Computed values

According to r²SCAN, a Zn atom (bonded to 4 O; 2.54 Å from the defect) at an O vacancy with one H 3.6 Å away (charge -1; as H on metal; the missing O was bonded to 2 In, 1 Ga and 1 Zn; the metals nearest to the vacant site are Zn at 1.8 Å, In at 1.8 Å, Zn at 2.5 Å, In at 2.7 Å and In at 3.5 Å) in amorphous multicomponent oxide with In, Ga and Zn cations in a mole ratio of 4:1:1 (remark: such values missed their lab check; a learned potential made the glass; it may ionize in a larger cell; metals trap two of the electrons, and in HSE06 such forms are almost never as stable as charge +1) has a ⁶⁷Zn C_Q of 43.8 MHz and an electric field gradient asymmetry parameter of 0.68.
According to r2SCAN+rVV10, the etch step (*Ge)Ge(OH)3 + H2O(g) → *GeH + Ge(OH)4(g) (H2O breaking the last Ge-Ge back bond; once the site has reacted with 2 H2O) on H-Ge(111) surface with each top Ge atom singly terminated (simulation box with 1.25 nm² in-plane area) (remark: may include the relief of strain in an etched pit) has a change in outward dipole moment per cell after the reaction step and removal of any gaseous product, relative to the surface before the step of 0.00 e Å.
According to HISS, a C substitutional on O in cassiterite (tin(IV) oxide) (M_tot = 0 μ_B at q = +6, M_tot = 1 μ_B at q = +5) (remark: it has rearranged away from the named sites; the same atoms are lower as another defect; one charge is never the lowest (negative U); an unsure charge correction; such barriers missed their lab check, and real ones can be far lower) has a height of the crossing point above the initial-state minimum in the configuration coordinate diagram, hole capture at q = +5 of 0.23 eV.
According to HSE, the H–P complex (H_i–P_Si) in zirconium(IV) silicate (I41/amd) (most stable geometry for each charge state) (remark: it may have changed its form; not checked against measurements) has a change in charged-state formation energy at EF = VBM, q = -2, hydrostatic ΔV/V = -1.5% of 156 meV.
According to r2SCAN ΔSCF on HSE06 geometries, a Hf atom (bonded to 6 O at 2.00 to 2.25 Å; 2.6 Å from the defect's centre; 0.1 Å into the amorphous HfO2 from the interface) at an O vacancy (charge +2; 2.0 Å into the amorphous HfO2 from the interface) in a stack of a-HfO2 on a-InGa3Zn2O8 (remark: atoms' shifts narrowly missed their lab check; one small model of the interface; the frozen core made Hf's shifts 21% too large in test molecules) has a Hf 4f core-electron binding energy shift (ΔCEBE), zeroed at the interior average of the amorphous HfO2 film without the defect of 0.54 eV.
At the HSE06 on r2SCAN geometries level, a Ga atom (bonded to 4 O; 3.32 Å from the defect) at interstitial H (charge -1; as H on metal; nearest metals Zn at 1.6 Å, Ga at 2.2 Å, Ga at 2.6 Å, Ga at 3.0 Å and Zn at 3.1 Å) in amorphous multicomponent oxide with In, Ga and Zn cations in a mole ratio of 1:1:4 (remark: such values missed their lab check; a learned potential made the glass; usually not the lowest form at this charge; includes a lasting rearrangement of the glass) shows a NQCC C_Q for Ga-71 of 14.8 MHz.
According to r²SCAN, a freestanding 1.28-nm-thick (001)-oriented thin film of rhodium monosilicide (Pnma) (16-atomic-layer slab, Si-terminated on both sides, unrelaxed spacing of 0.93 Å to the subsurface Rh layer, T = 300 K, transport along [010], projected onto atomic spheres) has a fraction of the ballistic conductance carried by layer 7 from the top (Rh) of 10.3 % and a fraction of the ballistic conductance carried by layer 8 from the top (Si) of 1.2 %.
According to HSE, interstitial Cu in HfSiO4 (I41/amd) (with the pure elements as reservoirs) (remark: a lower state may be missing; not checked against measurements) has a midgap formation energy of 3.27 eV, an equilibrium charge state for a mid-gap Fermi level of 1 e, an energy of formation for net charge +2 with the electron chemical potential at the VBM of -2.51 eV, an energy of formation for net charge +1 with the electron chemical potential at the VBM of -0.36 eV and an energy of formation for net charge -1 with the electron chemical potential at the VBM of 11.24 eV.
According to r2SCAN ΔSCF on r2SCAN+rVV10 geometries, an Al atom (in C6H20AlN3; bonded to 3 N, and to O of the surface) of reacted Al(NMe2)3 (turned into C6H20AlN3 (with H2 from the slab, on O)) on α-quartz SiO2(0001) with 9.7 geminal silanols per nm² (coverage 0.70 per nm²) (remark: its lab check passed, but had no case like this; its calibration, in a metal, may not carry over; other products may be lower) has an EB(Al 2p3/2) (adsorbate-free surface E_vac = 0, calibrated to one experimental line) of 80.21 eV.
According to HSE, the nitrogen vacancy with an added chlorine atom near the interface of Si3N4 deposited on the polar faces of Al0.25Ga0.75N (d = 1.2 Å into a-Si3N4 from the metal-polar (0001) Al0.25Ga0.75N interface (#1)) (remark: one site in one model; includes a wider rearrangement of the stack; this method missed its lab check) has an ε(+2/0) − E_VBM, Al0.25Ga0.75N of 3.08 eV.
At the HSE06 on r2SCAN geometries level, an In atom (with a share of the trapped electrons; neighbours O at 2.12, 2.13, 2.22 and 2.25 Å; nearest metal In at 2.85 Å; 1.96 Å from the defect) at an O vacancy (charge 0; the missing O was bonded to 3 In and 1 Zn; nearest metals In at 2.0 Å, In at 2.1 Å, In at 2.5 Å, Zn at 2.8 Å and In at 3.0 Å) in a-In-Zn-O (cation ratio In:Zn = 2:1) (remark: such values missed their lab check, which had only other elements; a learned potential made the glass; it may ionize in a larger cell; the sign means little, as η is near 1) shows a C_Q(¹¹⁵In) of 180 MHz and an electric field gradient asymmetry parameter of 0.91.
At the r2SCAN molecular dynamics level, one impact of a neutral 25 eV Ar atom on monoclinic-phase HfO2(-111) without adsorbates (at 75° polar incidence onto a 0 K slab, trajectory passing 1.67 Å from Hf 0.9 Å below the top and 1.94 Å from O 0.4 Å below the top, depths measured from the host's highest atom, positive downward, negative above) (remark: the total energy wasn't well conserved; one trajectory, not a mean) shows a kinetic energy of the substrate at t = 1.2 fs of 0.00 eV, a kinetic energy of the substrate at t = 7.1 fs of 0.00 eV, a kinetic energy of the substrate at t = 13 fs of 0.00 eV, a kinetic energy of the substrate at t = 18.9 fs of 0.00 eV, a kinetic energy of the substrate at t = 24.8 fs of 0.00 eV and a kinetic energy of the substrate at t = 30.7 fs of 0.01 eV.
At the HSE level, a Li substitutional on Ga in β-gallium sesquioxide (C2/m) (charge 0, spin 1, on the Ga site with 4 O at a mean 1.84 Å, about C1 symmetry, nucleus: O with 2 Ga at 1.89 to 2.01 Å and 1 Li at 1.94 Å, 2.98 Å from the atom with the most spin) shows a ¹⁷O Fermi contact term of -29.4 MHz, a ¹⁷O dipolar hyperfine coupling T (A∥ = a_iso + 2T) of -63.4 MHz, a ¹⁷O nuclear quadrupole coupling e²Qq/h of -12.6 MHz, an asymmetry parameter η of 0.52, a spin-up minus spin-down electron count in the atom's Voronoi cell of 0.834 electrons and a s-orbital spin population in the atom's PAW sphere of 0.013 electrons.
According to RPBE on r2SCAN geometries, an extra Re atom in amorphous WSi2 (relaxed from the largest voids, mean over sites) (remark: not checked against measurements; a learned potential made the glass) has a formation energy in the Re-rich limit (bulk Re reference) of -0.51 eV.
According to r2SCAN molecular dynamics, one impact of a neutral 50 eV Ar atom on F- and NH-bearing β-Si3N4(0001) (6.0 and 6.0 per nm² respectively) (normal incidence at 0 K, aimed 0.1 Å off the highest Si, the path missing an F 1.1 Å above the top by 0.93 Å and an Si 0.1 Å below the top by 0.10 Å) (remark: one trajectory, not a mean) has a largest depth attained by Ar along the inward normal from the uppermost host atom (negative above it) of -0.92 Å, a closest-approach distance r_min of the projectile to any fluorine atom of 1.51 Å, a closest-approach distance r_min of the projectile to any hydrogen atom of 2.03 Å, a closest-approach distance r_min of the projectile to any nitrogen atom of 1.88 Å, a closest-approach distance r_min of the projectile to any silicon atom of 1.53 Å and a max. recoil KE of any Si slab atom of 7.42 eV.
At the PBEsol on HSE06 geometries level, the H–vacancy complex (H_i–Vac_Ga) in zinc-blende gallium monophosphide (F-43m) (charge -1, spin 1/2, about Cs symmetry, nucleus: Ga with 4 P at 2.34 to 2.39 Å, 5.83 Å from the atom with the most spin, mean of 2 alike) shows a spin-up minus spin-down electron count in the atom's Voronoi cell of 0.014 electrons.